Simulation summary

compound, space group, theory, result
SrAsS3, P21/c, r²SCAN+rVV10, absolute value of the nuclear quadrupole coupling constant of arsenic 9.96 MHz; frequency of the uppermost As NQR line 5.41 MHz
Mg2Ag5Zn, Pbam, DFT-r2SCAN, occupation n_4d per Ag atom 9.9; occupied Ag 4d band center relative to the Fermi level -5.23 eV; occupation n_3d per Zn atom 10; occupied Zn 3d band center relative to the Fermi level -7.67 eV
Zr(SO4)2, Pnma, DFT-r2SCAN, "m*h,b 4.3 m₀; a-axis hole effective mass 12 m₀; hole effective mass along the c axis 16 m₀"
Rb3CoF6, P-1, r²SCAN+U, occupation n_4p per Rb atom 6.0; VBM-referenced center of mass of the occupied Rb 4p partial DOS -7.78 eV; occupation n_3d per Co atom 6.6; VBM-referenced center of mass of the occupied Co 3d partial DOS -4.14 eV; occupation n_2p per F atom 5.8; VBM-referenced center of mass of the occupied F 2p partial DOS -1.76 eV
Cs2AcPuS4, P2/m, r²SCAN+rVV10, shortest Pu–S distance 2.85 angstrom; shortest Ac–S distance 2.98 angstrom; shortest Cs–S distance 3.47 angstrom
Ag3Bi3InSe8, R-3m, r²SCAN+rVV10, real permittivity ε′ at 633 nm 23; imaginary part of the relative permittivity at 633 nm 13
MnNi6Ir2, P-1, DFT-r2SCAN, occupation n_3d per Mn atom 5.6; occupied Mn 3d band center relative to the Fermi level -2.72 eV; occupation n_3d per Ni atom 8.8; occupied Ni 3d band center relative to the Fermi level -2.21 eV; occupation n_5d per Ir atom 8.0; occupied Ir 5d band center relative to the Fermi level -3.67 eV
Ba2TiS4, P21/c, r²SCAN+rVV10, VB1–VB2 splitting 0.00 eV
lucabindiite (KAs4O6Cl), -, r²SCAN+rVV10, occupation n_2p per O atom 4.9; VBM-referenced center of mass of the occupied O 2p partial DOS -3.66 eV; occupation n_3p per Cl atom 5.7; VBM-referenced center of mass of the occupied Cl 3p partial DOS -1.09 eV
Ca2Au2Bi, P4/mbm, r²SCAN+rVV10, occupation n_5d per Au atom 9.8; occupied Au 5d band center relative to the Fermi level -4.74 eV; occupation n_6s per Bi atom 1.9; occupied Bi 6s band center relative to the Fermi level -10.95 eV; occupation n_6p per Bi atom 4.0; occupied Bi 6p band center relative to the Fermi level -2.50 eV
HgSn2Bi2, P4/mbm, r²SCAN+rVV10, interband ε2 at 0.5 eV 95; interband ε2 at 0.75 eV 56; interband ε2 at 1 eV 47; interband ε2 at 1.25 eV 43; interband ε2 at 1.5 eV 39; interband ε2 at 2 eV 38
CmTiO3, Pnma, r²SCAN+U, μCm 6.34 μB; magnetic moment on the titanium atom -0.65 μB